First-principles data

[HSE] TiRhCuSn (F-43m): computed direct band gap = 1.51 eV, computed E_gap with SO coupling = 0.29 eV, computed minimum direct band gap with spin-orbit coupling = 1.46 eV